Simulation summary

* ligand exchange [Sr(H2O)9]²⁺ + C2H4NO2⁻ ⇄ [Sr(C2H4NO2)(H2O)7]⁺ + 2 H2O in aqueous medium, ligand, in any protonation state: glycinate: LC-ωPBE-D3(BJ)/SMD//B3LYP-D4 with no outer waters (remark: the same calculation in ωB97M-V/SMD missed its lab check; the method's mean absolute error on like measurements is 8.8 log units) binding constant expressed as log10 K at 25 °C 5.4
* substitution equilibrium [Ce(H2O)8]³⁺ + Cl⁻ ⇄ [CeCl(H2O)7]²⁺ + H2O in aqueous medium: PBE0-D3(BJ)/SMD//B3LYP-D4 with no outer waters (remark: the same calculation in ωB97M-V/SMD missed its lab check; the method's mean absolute error on like measurements is 8.8 log units) binding constant expressed as log10 K at 25 °C 6.2